With r²SCAN, we obtain for KC2O2N5 (P21/c) a ρ of 2.03 g/cm^3, an energy relative to competing phases of 737 meV per atom and an atomisation energy per atom of 4.53 eV atom⁻¹.
Calculations on C14 MoBe2 with r2SCAN+rVV10 yield a plasma frequency ω_p along a of 3.34 eV, a plasma frequency for light polarized along b of 3.34 eV, a c-axis plasma frequency of 4.48 eV and a max. eigenvalue of the ω_p tensor of 4.48 eV.
Calculations on a (0001)-oriented surface of YMgAg intermetallic (P-62m, #189) with r²SCAN yield a surface formation energy of 1.07 J m⁻².
Calculations on GaN (gallium mononitride) with r2SCAN, static, by perturbation theory yield a static SHG d_max (parallel polarizations) of 3.32 pm/V and a powder-averaged static SHG coefficient of 2.201 pm/V.